- bare (110)-oriented tantalum surface, ordered monolayer of the phosphonic acid C8H19O3P (R-PO(OH)2 → RPO3* + H2, R = octyl): rev-vdW-DF2 (remark: this kind of calculation missed its lab check) molecular areal density of lowest energy per molecule (candidates 3.72, 4.35 and 5.21) 3.72 molecules/nm²
- bare (111)-oriented aluminum surface, ordered monolayer of C6H6O (R-OH → RO* + ½ H2, R = phenyl): optB88-vdW on rev-vdW-DF2 geometries (remark: this kind of calculation missed its lab check) molecular areal density of lowest energy per molecule (candidates 3.63, 4.15 and 4.84) 4.84 molecules/nm²
- bare (111)-oriented silver surface, ordered monolayer of the phosphonic acid C11H25O3P (R-PO(OH)2 → RPO3H* + ½ H2, R = undecyl): rev-vdW-DF2 (remark: this kind of calculation missed its lab check) molecular areal density of lowest energy per molecule (candidates 3.47, 3.97 and 4.63) 3.97 molecules/nm²
- alpha-phase Al2O3 with a clean exposed (1-102) plane, ordered monolayer of the carboxylic acid C9H18O2 (R-COOH → RCOO* + H*, R = octyl, H* on a surface anion): optB88-vdW on rev-vdW-DF2 geometries (remark: this kind of calculation missed its lab check) packing density with the lower energy per molecule (2.74 vs. 4.11) 4.11 molecules/nm²
- bare (0001)-oriented cobalt surface, ordered monolayer of the phosphonic acid C11H26NO3P (R-PO(OH)2 → RPO3H* + ½ H2, R = 11-aminoundecyl): r²SCAN+rVV10 on rev-vdW-DF2 geometries (remark: this kind of calculation missed its lab check) molecular areal density of lowest energy per molecule (candidates 3.17, 3.81 and 4.76) 3.81 molecules/nm²
- clean (110) facet of RuAl, ordered monolayer of the carboxylic acid C12H24O3 (R-COOH → RCOO* + ½ H2, R = 11-hydroxyundecyl): r²SCAN+rVV10 on rev-vdW-DF2 geometries (remark: this kind of calculation missed its lab check; r2SCAN+rVV10's magnetism here may be an artefact) molecular areal density of lowest energy per molecule (candidates 3.19, 3.99 and 5.32) 5.32 molecules/nm²
- hydrogen-terminated germanium (111) surface with a single hydrogen atom on every outermost germanium atom, ordered monolayer of the alkene C8H8 (Ge-H* + R-CH=CH2 → Ge-CH2CH2R*, R = phenyl): optB88-vdW on rev-vdW-DF2 geometries (remark: this kind of calculation missed its lab check) packing density with the lower energy per molecule (3.61 vs. 4.81) 3.61 molecules/nm²
- bare tetragonal SrTiO3(001), TiO2-ended, ordered monolayer of the amine C12H27N (R-NH2 → RNH2*, R = dodecyl): rev-vdW-DF2 (remark: this kind of calculation missed its lab check) packing density with the lower energy per molecule (3.3 vs. 4.95) 3.30 molecules/nm²
- bare rutile SnO2(110), ordered monolayer of the alcohol C8H18O (R-OH → RO* + H*, R = octyl, H* on a surface anion): r²SCAN+rVV10 on rev-vdW-DF2 geometries (remark: this kind of calculation missed its lab check; sensitive to the slab's thickness; at one density or more, protons moved, so the layer isn't quite the equation's product) molecular areal density of lowest energy per molecule (candidates 2.33, 3.11 and 4.66) 2.33 molecules/nm²
- bare (111)-oriented rhodium surface, ordered monolayer of the carboxylic acid C9H18O2 (R-COOH → RCOO* + ½ H2, R = octyl): rev-vdW-DF2 (remark: this kind of calculation missed its lab check) molecular areal density of lowest energy per molecule (candidates 4.02, 4.6 and 5.36) 4.02 molecules/nm²
- bare anatase TiO2(101), ordered monolayer of the phosphonic acid C7H9O3P (R-PO(OH)2 → RPO3H* + H*, R = benzyl, H* on a surface anion): rev-vdW-DF2 (remark: this kind of calculation missed its lab check; at one density or more, protons moved, so the layer isn't quite the equation's product) molecular areal density of lowest energy per molecule (candidates 2.58, 3.45 and 5.17) 2.58 molecules/nm²
- bare (110)-oriented copper surface, ordered monolayer of the amine C10H6F17N (R-NH2 → RNH2*, R = 1H,1H,2H,2H-perfluorodecyl): BEEF-vdW on rev-vdW-DF2 geometries (remark: this kind of calculation missed its lab check) molecular areal density of lowest energy per molecule (candidates 2.79, 3.19 and 3.72) 3.72 molecules/nm²
- bare (111)-oriented nickel surface, ordered monolayer of the carboxylic acid C3H6O2 (R-COOH → RCOO* + ½ H2, R = ethyl): optB88-vdW on rev-vdW-DF2 geometries (remark: this kind of calculation missed its lab check) molecular areal density of lowest energy per molecule (candidates 3.85, 4.81 and 5.5) 4.81 molecules/nm²
- bare Au(111), ordered monolayer of the sulfonic acid C8H18O3S (R-SO3H → RSO3* + ½ H2, R = octyl): optB88-vdW on rev-vdW-DF2 geometries (remark: this kind of calculation missed its lab check; without the herringbone reconstruction) molecular areal density of lowest energy per molecule (candidates 3.43, 3.92 and 4.58) 4.58 molecules/nm²
- clean (110) facet of NiAl, ordered monolayer of the sulfonic acid C12H26O3S (R-SO3H → RSO3* + ½ H2, R = dodecyl): rev-vdW-DF2 (remark: this kind of calculation missed its lab check) packing density with the lower energy per molecule (3.46 vs. 4.33) 4.33 molecules/nm²
- adsorbate-free monoclinic ZrO2(-111) surface, ordered monolayer of the carboxylic acid C7H5F9O2 (R-COOH → RCOO* + H*, R = 1H,1H,2H,2H-perfluorohexyl, H* on a surface anion): rev-vdW-DF2 (remark: this kind of calculation missed its lab check) packing density with the lower energy per molecule (2.25 vs. 3.38) 2.25 molecules/nm²